Calculated properties

- aqueous conversion of [TeO(C2H4NO2)(OH)4]⁻ (octahedral, singlet, ligand bound by 1 amine N) to [TeO2(C2H4NO2)(OH)2]⁻ (octahedral, singlet, ligand bound by 1 amine N and 1 carboxyl O), balanced by liquid water; ligand, in any protonation state: glycinate: PBE0-D3(BJ)/SMD//B3LYP-D4 with no outer waters (remark: not checked against measurements) standard Gibbs energy change at 25 °C 8.3 kJ/mol
- aqueous conversion of [Ga(C5H7O2)(OH)(H2O)3]⁺ (octahedral, singlet, ligand bound by 2 carbonyl O) to [Ga(C5H7O2)(OH)(H2O)2]⁺ (trigonal bipyramidal, singlet, ligand bound by 2 carbonyl O), balanced by liquid water; ligand, in any protonation state: acetylacetonate: PBE0-D3(BJ)/SMD//B3LYP-D4 with no outer waters (remark: not checked against measurements) standard Gibbs energy change at 25 °C 7.8 kJ/mol